Simulation summary

formula	space group	case	method	remark	specific surface energy [J m-2]	experiment
InO3Sc	C2/m	(100)-oriented surface, t_film = 11.5 Å	DFT (PBE)	-	1.0	-
CrTiHfN3	Imm2	(010) surface, 8.6 Å film	r2SCAN meta-GGA	-	1.3	-
RbC8	P6/mmm	(10-10) surface, 4.3 Å film	DFT (PBE)	doubtful: it includes the strain energy of another functional's geometry	2.8	-
fcc calcium	-	(110)-oriented surface, t_film = 7.8 Å	DFT (PBEsol)	doubtful: it includes the strain energy of another functional's geometry	0.6	-
CdMgS4Zn2	Cm	(010)-oriented surface, t_film = 5.9 Å	PET-OMat-S (machine-learned potential)	-	0.4	-
rock-salt TaC	Fm-3m	(001) surface, 8.9 Å film	WC	doubtful: it includes the strain energy of another functional's geometry	1.8	TaC (phase not stated): mean surface energy = 1.29 J/m² (1373 K)
ordered PbS0.5Se0.5	P4/mmm	(110)-oriented surface, t_film = 12.0 Å	PET-OMat-S (machine-learned potential)	-	0.1	-
zinc-blende magnesium telluride	-	(110)-oriented surface, t_film = 9.2 Å	PBEsol+SOC	doubtful: it includes the strain energy of another functional's geometry	0.4	-
rhombohedral Bi	R-3m	(10-11) surface, 11.1 Å film	DFT (PBE)	-	0.3	Bi (phase not stated): mean surface energy = 0.55 J/m² (523 K, approximate value)
Ga2Ni3Sb2	C2/m	(110)-oriented surface, t_film = 3.6 Å	MACE-MPA-0 (machine-learned potential)	-	0.7	-
ordered W0.4Mo0.6	C2/m	(100)-oriented surface, t_film = 6.5 Å	PET-OMAD-S (machine-learned potential)	-	3.3	-
InGaBiI	P63mc	(10-10) surface, 8.8 Å film	PBE+D3	doubtful: it includes the strain energy of another functional's geometry	0.3	-